First-principles data

At the r2SCAN level, a lanthanum-on-aluminum substitution complexed with an oxygen vacancy (La_Al–V_O) in alpha-alumina (R3̄c) (net magnetization 1 μB (q = -1), 0 μB (q = -2)) (remark: the spin is unsure; one charge would lose its carrier to a band) shows a ΔQ (-1/-2) of 1.61 amu^½ Å and a peak atomic displacement for the -1/-2 charge-state pair of 0.13 Å.

According to PBEsol, a random distribution of Hf on the Ir sublattice of cubic iridium (Fm3̄m) (12.0 defects per 100 lattice sites) has a mass per unit volume of 21.6 g cm⁻³ and a volume change relative to the perfect crystal with the same number of lattice sites (uncertainty at least 0.5 percentage points) of 3.9 %.

According to HSE06, Ba on Zn's site in zinc-blende ZnSe (F-43m) (remark: a charge may not be stable) has a zero-phonon line for electron capture in charge state +1 of 2.24 eV, a lattice relaxation energy for electron capture by the +1 charge state of 0.61 eV, a mean phonon energy E_ph for capture of an electron by the +1 charge state of 18 meV, a classical energy barrier to non-radiative electron capture by the defect in charge state +1 of 1.08 eV, an emission peak energy for radiative electron capture in charge state +1 of 1.63 eV and a free-to-bound emission linewidth at 300 K (electron capture in charge state +1) of 0.43 eV.

According to harmonic transition-state theory on RPBE//rev-vdW-DF2, the reaction Cu(dmap)* → Cu* + dmap* on Al/Cu-terminated η2-CuAl(001) (axes b < c < a) (dmap: 1-dimethylamino-2-propoxide) (remark: the surface itself rearranges; DFT didn't follow the whole path) has a log10 of the rate constant of the forward reaction in s⁻¹ at 200 °C of 5.8, a log10 of the rate constant of the forward reaction in s⁻¹ at 300 °C of 7.0, a log10 of the rate constant of the forward reaction in s⁻¹ at 400 °C of 7.8 and a log10 of the reverse rate constant in s⁻¹ at 300 °C, per site at unit coverages of 9.5.

At the rev-vdW-DF2 level, the elementary step *SiF₂CH₃ → *SiFCH₃ + *F on the Ni/Si-terminated (010) facet of NiSi in the cell setting with b < a < c shows a breaking Si-F bond distance at the TS of 2.33 Å, a magnitude of the imaginary frequency at the transition state in the rigid-slab approximation of 61 cm^-1, a net charge on the adsorbate at the saddle point (Bader partitioning) of -0.44 e and a zero-point energy correction to the forward activation energy of -0.04 eV.

At the DD-PBE0 on HSE06 geometries level, a phosphorus-on-silicon substitution complexed with a phosphorus-on-silicon substitution (P_Si–P_Si) in tetragonal hafnium silicate (I4₁/amd) (charge +1, spin 1/2, about C1 symmetry, nucleus: P with 4 O at 1.60 to 1.68 Å, part of the defect and with the most spin) (remark: this charge is never the stable one; the isotropic part lacks core polarization) shows an isotropic hfcc a(³¹P) of 2980 MHz and an axial hyperfine parameter b of phosphorus-31 (with A∥ = a + 2b) of 132 MHz.

At the r2SCAN+rVV10 level, the band of the C-C stretch of CH bonded to two C and Rh (mixed with the bend of CH bonded to two C and Rh; the highest in wavenumber of 3 such; 2 modes per cell) at the reacting site after the step RuCp2 → Ru(C5H5)* + C5H5* on adsorbate-free Rh(111) (in-plane cell area of 1.0 nm²) (remark: the product may have lower forms) shows a mean bond distance of the stretching bonds of 1.459 Å, a Cartesian IFC between the bonded atoms in the bond direction of 22.9 eV/Å² and a share of the assigned vibration in the band of 58 %.

According to r2SCAN, a magnesium-on-titanium substitution complexed with an interstitial hydrogen atom (Mg_Ti–Hᵢ) in tetragonal strontium titanate (I4/mcm) (q = -1, point group Cs) (remark: the perfect host has unstable modes in r2SCAN) has a H-O bond distance at the defect site of 0.973 Å, a H...O separation between the hydrogen of the defect and the closest acceptor it points towards of 1.848 Å, an average distance between the defect Mg atom and 4 neighboring O atoms of 2.001 Å and a total spin magnetic moment of 0 μ_B.

At the r2SCAN + T-matrix and Boltzmann transport level, a rhodium-on-silicon substitution (Rh_Si) in zinc-blende GeSi (ordered structure, neutral charge state with 1 unpaired electron, defect concentration 1×10²⁰ cm⁻³) (remark: this method missed its lab check; leaves out scattering by the defect's spin or reorientation; rough, as its electronic state depends on the k-points; the real, disordered material conducts heat much less well) shows a 300 K lattice thermal conductivity with phonon MFPs boundary-limited to 20 nm of 7.17 W/m-K, a 300 K lattice thermal conductivity with phonon MFPs boundary-limited to 100 nm of 13.1 W/m-K and a 300 K lattice thermal conductivity with phonon MFPs boundary-limited to 1000 nm of 18.6 W/m-K.

According to PBEsol on r2SCAN geometries, a gold-on-carbon substitution (Au_C) in hexagonal Ti₂AlC (P6₃/mmc) (remark: not checked against measurements) has a solution energy of Au relative to bulk Au and diamond of 6.12 eV.

At the PW6B95-D3(BJ)//ωB97X-D3(BJ) level, the reactant complex of the gas-phase silylation MoO2(acac)2 + SiHCl3 → MoO2(SiCl3)(acac) + Hacac (singlet; Hacac: acetylacetone (enol), acac: acetylacetonate) (remark: not checked against measurements) shows a relative enthalpy ΔH at 298 K (isolated reactants taken as zero) of -28.9 kJ mol⁻¹.

At the LDA level, SnS-type Janus monolayer PbGeTe₂ having Ge–Te atoms on the top face and Pb–Te atoms on the bottom face (uniform P reversal, clamped lattice) (remark: not checked against measurements) shows a polarization switching barrier of 24.93 meV per 4-atom cell.

According to r2SCAN, an O atom (bonded to 3 In; 3.45 Å from the defect) at interstitial H (charge -1; as H on metal; nearest metals Zn at 1.6 Å, In at 1.9 Å, Ga at 2.8 Å, In at 2.9 Å and Ga at 3.0 Å) in amorphous In-Ga-Zn oxide (In:Ga:Zn = 4:1:1) (remark: not checked against measurements; a learned potential made the glass; usually not the lowest form at this charge; includes a lasting rearrangement of the glass; without the cell's charged background, about 0.2 eV higher per unit of positive charge; with the core hole its sign may differ) has an initial-state chemical shift of the O 1s binding energy from its mean in the defect-free film of -0.74 eV and an initial-state O 1s core-level binding energy shift relative to the same atom in the defect-free structure of 0.07 eV.

At the HSE06 level, Mo on Al's site near the interface of amorphous Al2O3 on amorphous InGa3Zn2O8 (0.0 Å into the amorphous InGa3Zn2O8 from interface 1, at a site bonded to 5 O) (remark: one site in one model) shows a +3/+2 CTL referenced to the VBM of amorphous InGa₃Zn₂O₈ of 1.28 eV, a CTL (+3/+2) depth below the a-InGa₃Zn₂O₈ CBM of 1.58 eV, a +3/+2 CTL referenced to the VBM of amorphous Al₂O₃ of 1.02 eV and a CTL (+3/+2) depth below the a-Al₂O₃ CBM of 4.42 eV.

According to optB88-vdW//rev-vdW-DF2, the reaction RhF6* + H* → RhF5* + HF* on Si-terminated MnP-type RhSi(011) (axes b < a < c) precovered with 12.6 H per nm² (in-plane cell area 1.58 nm²) (remark: the same calculation in rev-vdW-DF2 missed its lab check on clean surfaces' barriers; the layer rearranges into a higher form than its reference, and a lower one may exist; only an estimate, as no saddle converged; the clean surface's value is doubtful) has a change in transition-state energy from the clean surface, with both energies relative to the gas of 1.76 eV.

At the HSE06 level, Zn_i at the a-SiO₂/a-InGaZnO₄ interface (model no. 2) (0.7 Å into the amorphous SiO2 from interface 1, bonded to 4 O at charge +2, bonded to 4 O at charge 0, Fermi level at the VBM of amorphous InGaZnO4, against hcp Zn) (remark: one site in one model; a hybrid's energy for a metal is a doubtful reference; not checked against measurements) shows a formation energy (q = +1) of -2.14 eV.

At the PBEsol ΔSCF on r2SCAN+rVV10 geometries level, a Br atom (bonded to C of the surface; accepting an H bond from O) of reacted HBr (split into CH3Br (with CH3 from the slab, with no bond to the surface) and H (on O)) on (101) facet of SiO₂ in the α-cristobalite phase capped with 4.9 OCH₃ per nm² (adsorbed at a surface density of 0.61 × 10¹⁴ per cm²) (remark: its lab check passed, but had no case like this; other products may be lower) shows a Br 3d5/2 core-level binding energy (CLBE, from the surface's pre-adsorption vacuum level, aligned to one measured peak) of 75.45 eV.

At the r2SCAN level, a Ga atom (bonded to 4 O; 3.62 Å from the defect) at an O vacancy holding one H (charge +1; as H on metal; the missing O was bonded to 1 In, 1 Ga and 2 Zn; nearest metals Zn at 1.8 Å, Zn at 1.9 Å, In at 2.2 Å, Ga at 2.3 Å and Zn at 3.4 Å) in a-InGaZnO (In:Ga:Zn = 2:1:3) (remark: such values missed their lab check; a learned potential made the glass) shows a ⁷¹Ga quadrupolar coupling constant C_Q of 14.9 MHz and an EFG tensor asymmetry of 0.81.

According to r2SCAN, an O atom (bonded to 1 In and 2 Zn at 1.89 to 2.04 Å) in a-InGaZnO (In:Ga:Zn = 1:3:2) (pristine structure from quench run 8) (remark: such values missed their lab check; a learned potential made the glass) has a ¹⁷O C_Q of 5.56 MHz and an EFG tensor asymmetry of 0.35.

According to r2SCAN, an O atom (bonded to 3 In and 1 Zn; 3.60 Å from the defect) at an O vacancy holding one H (charge -1; as H on metal; the missing O was bonded to 1 In and 3 Zn; nearest metals Zn at 1.6 Å, Zn at 1.9 Å, In at 2.1 Å, Zn at 2.5 Å and Zn at 3.1 Å) in In-Zn-O in the amorphous phase (In:Zn at. ratio 1:5) (remark: such values missed their lab check; a learned potential made the glass; it may ionize in a larger cell; metals trap two of the electrons, and in HSE06 such forms are almost never as stable as charge +1) has a ¹⁷O C_Q of 2.97 MHz and an EFG tensor asymmetry of 0.14.

At the r2SCAN level, an O atom (bonded to 1 Ga and 3 Zn; 3.71 Å from the defect) at an O vacancy (charge 0; the missing O was bonded to 1 Ga and 2 Zn; nearest metals Zn at 1.3 Å, Ga at 1.6 Å, Ga at 2.8 Å, Zn at 2.9 Å and Zn at 3.4 Å) in a-InGaZnO (In:Ga:Zn = 1:3:6) (remark: not checked against measurements; a learned potential made the glass; with the core hole its sign may differ) shows an initial-state chemical shift of the O 1s binding energy from its mean in the defect-free film of 0.44 eV and an initial-state O 1s core-level binding energy shift relative to the same atom in the defect-free structure of -0.01 eV.

At the r2SCAN level, C on As's site next to Te on As's site in zinc-blende AlAs (F-43m) (charge 0, Cs symmetry, local vibrational mode: the 12th highest of 13 found about its light atoms, mostly of atoms other than the defect's C, in a phonon gap) (remark: its lab check passed, but had no case like this; further local modes may be missing) shows a harmonic frequency of 259 cm^-1 and a vibrational frequency in the harmonic approximation with the defect's C labelled as ¹³C rather than ¹²C of 258 cm^-1.

At the r2SCAN+rVV10 level, a free-standing (001) slab of monoclinic (P21/c) Hf₀.₅Zr₀.₅O₂ with 2 cation layers (2 H₂O adsorbed on each side of the slab per 27 Å² cell, alternating Hf and Zr cation planes) (remark: not checked against measurements) shows a surface excess stress parallel to the cell edge of length 5.11 Å (positive values indicate tension) of 0.21 N/m, a surface stress σ_s perpendicular to the 5.11 Å cell vector (negative if compressive) of 1.26 N/m and an unsigned shear surface stress along the cell's 5.11 Å side of 0.49 N/m.

According to r2SCAN+rVV10//rev-vdW-DF2, the reaction H2* → 2 H* on Si-terminated IrSi(011) (axes b < a < c) precovered with 7.6 Si per nm² (in-plane cell area 1.57 nm²) (remark: the same calculation in rev-vdW-DF2 missed its lab check on clean surfaces' barriers; the clean surface was searched harder than the layer; the clean surface's value is doubtful; it binds differently on the clean surface) has a change in transition-state energy from the clean surface, with both energies relative to the gas of -0.16 eV.